DFT results

Crystal, Symmetry, System, Functional, Work function φ [eV]
La2RhAl3, P63/mmc, "(0001) surface, ending in Rh over La", r2SCAN meta-GGA, 2.5
tetragonal La₅Cu₄AuAl₁₅, "I4mm, no. 107", "(001)-oriented surface, terminated by La over Al, 2 Al, Cu, La, Al, 2 Al and Au", r2SCAN meta-GGA, 2.6
rhombohedral Ni₃(O₂)₄, "R-3, no. 148", "(11-20)-oriented surface, terminated by O over Ni (out of Ni₂O₂) and O", r2SCAN meta-GGA, 5.6
hexagonal CaPd₅, "P6/mmm, no. 191", "(10-11)-oriented surface, terminated by half a layer of Pd over Pd and Pd", r2SCAN meta-GGA, 4.5
tetragonal MnNi₆Ge, "P4/mmm, no. 123", "(100)-oriented surface, terminated by NiGe over 2 Ni", r2SCAN meta-GGA, 4.4
orthorhombic TiNi₂Cu, "Pmmn, no. 59", "(010)-oriented surface, terminated by 2 Ni over TiCu", r2SCAN meta-GGA, 4.5
orthorhombic NdNiC₂, "Amm2, no. 38", "(111)-oriented surface, terminated by C over C and Nd", r2SCAN meta-GGA, 3.1
hexagonal Zr₅AlSb₃, "P6₃/mcm, no. 193", "(10-11)-oriented surface, terminated by Al over Zr", r2SCAN meta-GGA, 3.8
cubic ScRh₃C, "Pm-3m, no. 221", "(111)-oriented surface, terminated by half a layer of C over ScRh₃", r2SCAN meta-GGA, 5.0
Ti2GaC MAX phase, P63/mmc, "(10-11) surface, ending in C over Ga", r2SCAN meta-GGA, 4.5
orthorhombic TiMnSi₂, "Pbam, no. 55", "(100)-oriented surface, terminated by Ti₃Si₂ over 2 Si", r2SCAN meta-GGA, 4.0
LaAu2, P6/mmm, "(10-11) surface, ending in Au over La", r2SCAN meta-GGA, 3.3
Li2AuSn2, I41/amd, "(101) surface, ending in Sn over Li", r2SCAN meta-GGA, 3.7
tetragonal V₇Sn, "I4/mmm, no. 139", "(110)-oriented surface, terminated by V₃Sn over 4 V", r2SCAN meta-GGA, 3.6
Ti5Ge4, Pnma, "(001) surface, ending in half a plane of Ti over 2 Ge, Ge, Ge, 2 Ti, 2 Ti, 2 Ti, 2 Ti, Ge, Ge, 2 Ge, 2 Ti and 2 Ge", r2SCAN meta-GGA, 4.1
tetragonal YB₂C₂, "P4/mbm, no. 127", "(101)-oriented surface, terminated by half a layer of Y over BC", r2SCAN meta-GGA, 2.8